Relaxed structures from a DFT study of a Ga vacancy near the interface of SiO2 on the polar faces of GaN

They can include metastable forms and reference structures, such as a clean host or a free molecule. Learned potentials proposed many of the starting structures, and made any amorphous part.

A periodic cell (Ga157H12N150O146Si66, net moment 3 μB), relaxed in HSE06:
531
Lattice="11.0371 11.4701 0 -11.9201 11.4701 0 0.483 -0.349 25.1699" pbc="T T T"
N -9.173 8.86 0.445
N 2.3 8.86 0.439
N -3.02 7.214 0.514
N -3.46 18.686 0.503
N -6.886 11.125 0.617
N 4.593 11.129 0.607
N -2.099 4.192 0.709
N 3.219 5.741 0.714
N 0.119 6.49 0.726
N -6.068 8.021 0.699
N 5.409 8.021 0.688
N -2.537 15.663 0.7
N -5.674 16.356 0.739
N 2.783 17.212 0.723
N -0.319 17.959 0.72
N -0.77 9.574 0.834
N 7.718 10.365 0.845
N 5.806 16.358 0.753
N -1.209 21.049 0.822
N -1.169 1.198 0.912
N 1.007 3.476 0.858
N -3.76 10.362 0.857
N -10.031 11.941 0.854
N 1.448 11.941 0.854
N -1.609 12.67 0.915
N -4.724 13.405 0.908
N 6.754 13.404 0.907
N 0.567 14.949 0.858
N -7.812 14.2 0.972
N 3.668 14.201 0.973
Ga -7.406 9.358 1.226
Ga 4.069 9.364 1.209
Ga -1.66 19.221 1.243
Ga -3.466 5.442 1.27
Ga 1.881 7.073 1.268
Ga -1.225 7.745 1.26
Ga -4.28 8.555 1.331
Ga 7.198 8.561 1.312
Ga -10.45 10.099 1.32
Ga 1.028 10.099 1.321
Ga -3.909 16.911 1.251
Ga 1.441 18.543 1.269
Ga -2.504 2.44 1.447
Ga 2.76 4.004 1.438
Ga -0.358 4.749 1.369
Ga 4.995 6.207 1.359
Ga -5.164 11.593 1.395
Ga 6.315 11.592 1.396
Ga -8.204 12.363 1.361
Ga 3.277 12.363 1.36
Ga -2.945 13.914 1.441
Ga 2.322 15.475 1.441
Ga -0.798 16.221 1.367
Ga 4.556 17.68 1.377
Ga 0.559 1.71 1.506
Ga -2.025 10.9 1.498
Ga 9.45 10.897 1.498
Ga 0.121 13.184 1.504
Ga -6.043 14.665 1.526
Ga 5.437 14.663 1.534
N -1.23 7.783 3.248
N -7.389 9.326 3.225
N 4.082 9.333 3.204
N -3.868 16.969 3.239
N -1.666 19.259 3.227
N -0.336 4.731 3.325
N -3.422 5.502 3.259
N -6.494 6.263 3.317
N 4.982 6.256 3.296
N 1.897 7.056 3.252
N -4.29 8.543 3.283
N 7.185 8.542 3.267
N -10.457 10.078 3.282
N 1.018 10.08 3.283
N 6.304 11.591 3.347
N -8.244 12.369 3.338
N 3.232 12.37 3.337
N -0.779 16.206 3.324
N 1.455 18.526 3.252
N 0.577 1.683 3.424
N 2.762 3.986 3.371
N 9.413 10.846 3.414
N -2.064 10.854 3.421
N -5.171 11.599 3.352
N 0.137 13.158 3.423
N -2.972 13.919 3.393
N 8.506 13.911 3.397
N -6.056 14.67 3.44
N 5.424 14.666 3.445
N 2.321 15.458 3.373
Ga 3.215 5.779 3.945
Ga 0.118 6.53 3.904
Ga -2.974 7.266 3.938
Ga -6.067 8.056 3.924
Ga 5.412 8.06 3.869
Ga -9.133 8.825 3.932
Ga 2.347 8.826 3.929
Ga -0.739 9.548 3.946
Ga 2.772 17.25 3.949
Ga -0.326 18.007 3.902
Ga -3.419 18.745 3.888
Ga -1.182 21.021 3.944
Ga 0.994 3.479 3.997
Ga -2.108 4.243 3.966
Ga -5.165 5.002 3.982
Ga -3.845 10.322 3.971
Ga 7.628 10.307 4.008
Ga -6.938 11.087 3.962
Ga 4.542 11.088 3.96
Ga -10.013 11.855 3.966
Ga 1.466 11.856 3.966
Ga -1.635 12.649 4.024
Ga 9.839 12.636 4.034
Ga -4.733 13.379 4.009
Ga 6.745 13.366 4.02
Ga -7.841 14.158 4.001
Ga 3.639 14.159 4.004
Ga 0.553 14.955 3.998
Ga -2.552 15.723 3.961
Ga -5.608 16.477 3.971
N 5.211 7.997 5.803
N -3.262 18.603 5.814
N 0.996 3.467 5.928
N -2.11 4.247 5.916
N -5.176 5.009 5.928
N 3.225 5.764 5.894
N 0.126 6.527 5.877
N -2.974 7.28 5.9
N -6.054 8.055 5.896
N -9.127 8.835 5.894
N 2.339 8.838 5.893
N -0.737 9.561 5.899
N -3.846 10.326 5.926
N 7.652 10.401 5.905
N -6.934 11.094 5.926
N 4.536 11.104 5.925
N -10.023 11.858 5.919
N 1.448 11.86 5.92
N -4.748 13.388 5.946
N 0.55 14.941 5.929
N -2.555 15.718 5.915
N -5.62 16.47 5.924
N 2.787 17.24 5.895
N -0.308 18 5.878
N -1.165 21.038 5.899
N -1.637 12.637 5.97
N 9.85 12.636 5.978
N 6.721 13.391 5.954
N -7.845 14.167 5.952
N 3.629 14.173 5.954
Ga -0.334 4.734 6.527
Ga 1.905 7.045 6.501
Ga -1.21 7.794 6.534
Ga -2.068 10.822 6.542
Ga 9.39 10.801 6.547
Ga -2.984 13.922 6.535
Ga 8.492 13.916 6.533
Ga -0.777 16.213 6.527
Ga 1.47 18.516 6.503
Ga -1.626 19.293 6.549
Ga 0.592 1.675 6.563
Ga 2.745 3.994 6.553
Ga -3.427 5.51 6.589
Ga 4.987 6.247 6.586
Ga -4.292 8.549 6.567
Ga -7.366 9.315 6.571
Ga 4.098 9.351 6.584
Ga 1.006 10.091 6.571
Ga -5.166 11.6 6.565
Ga 6.321 11.573 6.568
Ga -8.27 12.366 6.553
Ga 3.206 12.375 6.554
Ga 0.149 13.15 6.563
Ga -6.066 14.682 6.553
Ga 5.414 14.691 6.553
Ga 2.304 15.473 6.553
Ga -3.891 16.963 6.61
Ga 4.542 17.746 6.569
Ga 0.575 21.561 6.573
N 1.927 7.048 8.43
N 1.488 18.518 8.431
N 0.612 1.672 8.521
N 2.717 4.011 8.494
N -0.339 4.717 8.471
N 4.986 6.268 8.538
N -1.218 7.8 8.488
N -4.282 8.558 8.532
N -7.352 9.317 8.547
N 4.119 9.321 8.549
N 1.01 10.096 8.548
N -2.047 10.811 8.492
N 9.443 10.816 8.501
N -5.157 11.61 8.521
N 6.315 11.619 8.529
N -8.277 12.373 8.505
N 3.198 12.373 8.507
N 0.162 13.141 8.52
N -3.001 13.924 8.462
N 8.479 13.926 8.463
N -6.076 14.703 8.502
N 5.397 14.706 8.502
N 2.273 15.484 8.495
N -0.783 16.189 8.472
N 4.546 17.746 8.533
N -1.651 19.272 8.494
N -3.448 5.511 8.553
N -3.892 16.976 8.561
N 0.574 21.564 8.551
N 7.2 8.568 8.817
Ga 0.155 6.521 8.995
Ga -1.653 12.642 9.008
Ga 9.832 12.65 9.007
Ga -0.277 17.99 9
Ga -2.108 4.222 9.122
Ga 2.323 8.799 9.139
Ga -6.933 11.134 9.119
Ga 4.546 11.139 9.129
Ga -4.758 13.418 9.126
Ga 6.718 13.428 9.123
Ga -7.872 14.199 9.059
Ga 3.605 14.202 9.058
Ga -2.546 15.685 9.127
Ga 1.891 20.269 9.137
Ga 0.974 3.462 9.181
Ga 3.205 5.77 9.175
Ga -2.969 7.284 9.193
Ga -6.018 8.027 9.201
Ga 5.412 8.017 9.216
Ga -0.735 9.544 9.202
Ga -3.807 10.341 9.161
Ga 7.685 10.396 9.168
Ga -10.013 11.867 9.223
Ga 1.463 11.869 9.223
Ga 0.532 14.932 9.18
Ga 5.821 16.459 9.236
Ga 2.773 17.244 9.173
Ga -3.373 18.725 9.21
Ga -1.172 21.02 9.213
Ga -5.659 16.453 9.252
N 0.219 6.523 10.861
N -1.689 12.655 10.884
N 9.795 12.659 10.885
N -7.934 14.231 10.942
N 3.543 14.233 10.942
N -0.221 17.992 10.866
N -2.124 4.209 11.061
N 3.224 5.768 11.097
N 2.368 8.805 11.085
N -3.739 10.37 11.108
N 7.744 10.387 11.126
N -6.945 11.152 11.102
N 4.53 11.154 11.11
N -4.797 13.428 11.074
N 6.681 13.433 11.074
N -2.566 15.676 11.063
N 2.784 17.238 11.097
N 1.932 20.274 11.086
N 0.896 3.434 11.203
N -2.971 7.273 11.171
N -5.995 8.054 11.22
N 5.467 8.053 11.241
N -0.69 9.488 11.243
N 0.452 14.901 11.201
N 5.773 16.43 11.25
N -3.404 18.735 11.192
N -9.99 11.879 11.281
N 1.485 11.879 11.28
N -5.706 16.427 11.259
N -1.128 20.958 11.252
Ga -7.351 9.342 11.461
Ga 4.118 9.349 11.48
Ga -0.378 4.846 11.597
Ga -0.819 16.314 11.6
Ga 0.436 1.579 11.691
Ga -1.133 7.598 11.66
Ga -1.942 10.91 11.667
Ga 9.544 10.916 11.678
Ga -5.122 11.631 11.69
Ga 6.353 11.642 11.701
Ga -8.174 12.519 11.726
Ga 3.301 12.524 11.729
Ga -0.009 13.046 11.69
Ga -2.999 13.884 11.655
Ga 8.48 13.888 11.652
Ga -6.204 14.588 11.722
Ga 5.275 14.595 11.715
Ga -1.565 19.069 11.677
Ga 2.713 4 11.782
Ga -3.46 5.451 11.764
Ga 1.889 7.003 11.774
Ga 2.271 15.471 11.781
Ga -3.901 16.915 11.776
Ga 1.453 18.473 11.776
Ga -4.21 8.623 11.877
Ga 7.268 8.628 11.874
Ga 1.091 10.037 11.917
Ga 0.656 21.507 11.918
Ga 4.905 6.266 11.966
Ga 4.47 17.741 11.955
O -0.853 6.044 13.05
O -1.29 17.507 13.056
O -0.961 11.804 13.169
O 10.521 11.811 13.175
O -7.046 13.526 13.202
O 4.434 13.528 13.2
H 2.726 3.935 13.312
H 1.671 6.941 13.288
H 2.274 15.402 13.311
H 1.229 18.413 13.289
O -5.272 11.323 13.432
O 6.197 11.321 13.44
O -2.967 13.47 13.418
O 8.505 13.467 13.415
O -3.292 5.306 13.553
O -3.729 16.761 13.562
O -4.081 8.956 13.667
O 7.392 8.955 13.667
O -9.997 9.767 13.661
O 1.485 9.769 13.659
O 4.781 6.374 13.79
O 4.341 17.855 13.78
Si -1.875 5.579 14.239
Si -2.091 12.404 14.239
Si 9.384 12.406 14.239
Si -2.312 17.043 14.246
Si -4.405 10.373 14.388
Si 7.071 10.371 14.391
O -2.978 11.13 14.727
O 8.499 11.129 14.724
Si -6.971 13.893 14.807
Si 4.51 13.892 14.805
O 3.147 8.065 14.926
O -5.867 15.098 14.883
O 5.612 15.098 14.883
O 2.703 19.534 14.928
O -1.335 4.254 14.964
Si -9.097 9.486 14.951
Si 2.381 9.486 14.951
O -7.929 10.621 14.971
O 3.549 10.622 14.975
O -1.771 15.722 14.974
Si 3.919 6.661 15.124
Si 3.481 18.132 15.118
O 2.804 5.477 15.317
O -1.864 6.823 15.275
O -8.42 14.382 15.327
O 3.061 14.379 15.325
O 2.37 16.944 15.31
O -2.306 18.291 15.276
O -0.902 1.683 15.457
O -1.334 13.148 15.455
O 0.974 3.494 15.688
O -5.368 10.253 15.699
O 6.11 10.251 15.704
O -6.509 12.664 15.734
O 4.972 12.664 15.733
O 0.538 14.961 15.692
Si -0.592 3.203 15.934
Si 2.483 4.017 15.93
Si -1.028 14.667 15.938
Si 2.047 15.486 15.927
O -4.109 5.825 16.034
Si -6.739 11.075 15.977
Si 4.741 11.075 15.979
O -4.556 17.299 16.034
Si -5.146 15.773 16.17
Si 6.333 15.771 16.171
O 1.517 9.563 16.3
O 1.079 21.038 16.301
Si -2.963 6.929 16.441
Si -3.407 18.4 16.441
O -6.698 6.761 16.531
O 4.777 6.762 16.537
O -3.297 8.503 16.67
O 8.183 8.505 16.668
O -4.018 14.759 16.709
O 7.459 14.754 16.71
O -0.99 9.853 16.858
O -1.429 21.324 16.856
O -6.297 15.899 17.307
O 5.184 15.9 17.308
O -1.135 3.34 17.47
O 2.62 4.11 17.513
Si -2.465 9.634 17.496
Si 0.482 9.579 17.509
Si 9.016 9.636 17.494
O -7.227 10.797 17.491
O 4.25 10.8 17.493
O -1.574 14.8 17.473
O 2.187 15.583 17.51
Si 0.042 21.05 17.509
O -3.375 10.956 17.688
O 8.106 10.958 17.686
Si 5.267 5.919 17.855
O -2.366 6.449 17.864
Si 4.828 17.391 17.852
O -2.81 17.918 17.863
Si -2.662 3.191 18.05
Si -3.103 14.659 18.05
O 0.525 8.155 18.301
O 0.085 19.625 18.299
O -10.585 10.783 18.529
O 0.894 10.784 18.528
O -4.878 6.416 18.683
O 6.599 6.412 18.686
O -3.354 13.276 18.823
O 8.13 13.277 18.824
Si 2.745 4.853 18.92
O 4.062 5.803 18.918
Si 2.307 16.326 18.918
O 3.622 17.278 18.916
O -2.103 9.189 19.015
O 9.378 9.191 19.013
Si -7.038 11.277 19.024
Si 4.442 11.278 19.026
Si -3.911 11.774 18.996
Si 7.57 11.775 18.995
O -3.124 4.349 19.095
Si -3.346 5.956 19.059
O -3.563 15.817 19.095
Si -3.788 17.424 19.059
O 1.458 5.79 19.208
O -5.498 11.727 19.161
O 5.983 11.729 19.159
O 1.018 17.259 19.203
O -7.926 12.611 19.278
O 3.555 12.612 19.284
Si 0.988 7.288 19.593
Si 0.549 18.758 19.59
O 2.463 15.111 19.948
O 2.902 3.638 19.951
O -7.453 10.033 20.003
O 4.027 10.033 20.004
Si -10.727 11.317 20.058
Si 0.752 11.319 20.056
O 2.265 8.033 20.238
O 1.826 19.501 20.237
O 1.65 1.383 20.279
O -3.323 11.075 20.34
O 8.156 11.074 20.339
O 1.207 12.856 20.276
Si -8.792 13.552 20.282
Si 2.686 13.555 20.284
O -2.88 6.613 20.449
Si -2.045 10.097 20.362
Si 9.434 10.097 20.36
O -3.321 18.083 20.447
O -0.781 11.09 20.489
O 10.697 11.091 20.489
O -0.252 7.128 20.646
O -0.691 18.597 20.642
Si -8.609 9.359 20.935
Si 2.869 9.362 20.936
O -9.798 10.446 21.043
O 1.682 10.45 21.042
Si -1.714 7.357 21.292
Si -2.153 18.827 21.287
O -2.003 8.942 21.474
O -2.442 20.411 21.47
O -7.959 13.65 21.659
O 3.514 13.656 21.664
O 4.907 11.516 22.348
O -6.57 11.51 22.353
O -8.234 8.918 22.459
O 3.239 8.921 22.461
O -1.831 6.755 22.817
Si -7.091 12.948 22.807
Si 4.385 12.952 22.808
O -2.27 18.226 22.812
O -5.751 8.963 23.426
O 5.725 8.966 23.418
O 4.93 4.494 23.497
O 1.128 7.65 23.523
O 4.495 15.969 23.503
O -0.858 16.075 23.545
O 0.697 19.117 23.523
O -1.685 2.241 23.622
O -3.112 4.419 23.648
O -0.42 4.606 23.554
O 2.334 5.049 23.559
O -5.884 13.72 23.569
O -2.126 13.708 23.618
O 5.592 13.722 23.574
O -3.552 15.886 23.639
O 1.9 16.513 23.567
O 1.122 1.18 23.745
O -4.505 6.571 23.664
O 6.974 6.571 23.654
O 0.679 12.653 23.747
O 4.275 6.92 23.809
O -3.16 8.639 23.84
O 8.317 8.642 23.831
Si 2.297 8.701 23.782
Ga -5.875 10.703 23.794
O -1.571 10.655 23.846
Ga 5.607 10.707 23.786
O 9.91 10.657 23.835
O -4.131 11.224 23.826
O 7.35 11.227 23.811
O 3.833 18.393 23.819
Si 1.865 20.168 23.783
Ga 0.772 5.9 23.935
Si -2.951 7.054 23.944
O -9.806 10.202 23.877
O 1.662 10.204 23.877
Ga 0.337 17.367 23.93
Si -3.392 18.528 23.934
O -8.223 12.517 23.954
O 3.254 12.516 23.953
Si -2.122 15.245 24.047
Ga -5.314 15.478 23.959
Ga 6.166 15.478 23.971
Ga -0.623 0.896 24.109
Si -1.683 3.775 24.056
Si 3.781 5.39 24.088
Si -5.741 7.563 24.1
Si 5.737 7.564 24.089
Ga -1.065 12.365 24.109
Si 3.344 16.861 24.097
Si 8.446 10.173 24.25
Si -3.034 10.17 24.26
Si -9.601 11.75 24.267
Si 1.876 11.751 24.267
H 1.498 3.07 25.007
H -0.344 9.347 24.989
H 1.061 14.544 25.007
H -0.781 20.829 24.978
H -4.269 13.019 25.053
H 7.209 13.02 25.053
H -7.251 13.866 25.127
H 4.232 13.868 25.129
